Computed values

According to DFT (LDA), P3W2 (C2/m, no. 12) (remark: doubtful: it includes the strain energy of another functional's geometry) has a formation energy per atom of -0.46 eV/atom.

According to DFT-PBEsol, H6K2Mn (Fm-3m, no. 225) has a formation energy per atom of -0.11 eV/atom.